We ran RPBE at r²SCAN's lattice on the S_N–P_N complex in wurtzite GaN (space group P63mc) (q = +1, point group C1) and found that its ⟨d(P–Ga)⟩ over 4 Ga neighbors of the defect P is 2.196 Å.